Computed values

DFT (PBEsol) gives Ge2Sb2SeTe4 (Cm) a formation energy per atom of -0.09 eV per atom.

PET-OMAD-S (machine-learned potential) predicts that Pt₂Rh₃Ru₂ (#12) has an incompressibility of 298 GPa.

mBEEF gives the (100) surface of ZrPt7Ge2 (I4/mmm) (4.0 Å film) an electronic DOS in a window of about ±0.2 eV centered on the Fermi energy of 0.642 states/eV per atom.

DFT-LDA gives neutral Ca_Lu in Lu₂CaO₄ (#227) (28-atom host supercell, chemical potentials taken from the elemental phases) (remark: doubtful: it includes the strain energy of another functional's geometry) an E_f of 3.58 eV.

TASK gives the (010) surface of Cs2CdAsH (P21/m) (4.5 Å film) an ionization potential of 2.47 eV.

PET-MAD-S 1.6 (machine-learned potential) gives LaBa₃S₄ (#13) a lowest zone-center optical phonon frequency (negative if imaginary) of 66.86 1/cm.

HSE06 hybrid DFT gives the (100) facet of GaCsH₄ (#62) (14.8 Å thick) (remark: doubtful: two programs disagree under PBEsol) a distance between the top and bottom atomic planes of the slab of 15.42 Å and a minimum distance between any two atoms of 1.590 Å.

PET-OMat-S (machine-learned potential) gives Al₄InSb₅ (#82) a lowest zone-center optical phonon frequency (negative if imaginary) of 61.73 1/cm.

DFT (PBEsol) gives the (010) facet of AlGa₂Ru₃ (#65) (19.0 Å thick) a work function Φ of 4.76 eV.

DFT (PBEsol) gives Al₂Tl₂Li₄Se₅S₃ (#1) a formation energy per atom of -0.88 eV per atom.

HSE06 hybrid DFT predicts that Y_Sc (site 1 of 2) in InSc₃O₆ (#148) (substituted fraction x = 1/12) (remark: doubtful: it includes the strain energy of another functional's geometry) has a substitutional energy of 0.35 eV.

HSE06 hybrid DFT gives the (100) surface of SrAu3Si2 (C2/m) (21.9 Å film) (remark: doubtful) a work function Φ of 3.65 eV.

DD-r2SCANH gives In_Se in plumboselite (Pb₃SeO₅) (#36) (substituted fraction x = 1/4) (remark: doubtful) a calculated widest band gap in the vicinity of the Fermi level of 1.927 eV.

r2SCAN meta-GGA gives neutral V_Y (3-fold site) in Y₈BTe₄S₃ (#166) (32-atom supercell) an electronic DOS in a window of about ±0.4 eV centered on the Fermi energy of 0.337 states/eV per atom.

DFT (PBEsol) gives InAlN₂ (#65) a mean atomic volume of 13.4 A^3/atom.

DFT (PBEsol) predicts that the (100) surface of Pb3SSe2 (P21/m) (14.8 Å film) has an EA of 4.15 eV.